Task: estimate the r²SCAN result for CuNi<sub>5</sub>Sb<sub>2</sub> in I4/mmm.
Answer: electronic DOS at the Fermi energy 0.76 per eV per atom